{"formula": "ReO3-type O3W", "case": "uniaxially strained by +0.8% along [001]", "xc": "DFT-LDA", "ρ [g/cm3]": 7.045, "average distance from each atom to its closest neighbor [angstrom]": 1.896, "minimum first-shell coordination distance d_min of W [angstrom]": 1.892, "longest center-to-vertex distance in the W coordination polyhedron [angstrom]": 1.908, "average transverse strain [%]": -0.053, "observed": "unstrained O3W (monoclinic, P21/c): density 7.2 g/cm³"}